First-principles data

compound & case & theory & remark & areal density of contacts from the film's Hf to the electrode's Ir [per nm²] & shortest length of contacts from the film's Hf to the electrode's Ir [Å] & mean length of contacts from the film's Hf to the electrode's Ir [Å] \\
\hline
shorted capacitor of tetragonal (P42/nmc) Hf0.5Zr0.5O2 (100) between O-ended IrO2(100) electrodes & 8 cation planes thick, ordered alloy, clamped to the polar phase's lattice, pseudocubic indices, fourfold axis in the plane along the polar phase's long axis, rutile IrO2 strained to fit the film, abrupt single-domain model, at the narrower of its two interfaces & r2SCAN+rVV10 & not checked against measurements; an electrode reconstructed; the film reconstructed here & 7.6 & 2.91 & 3.46 \\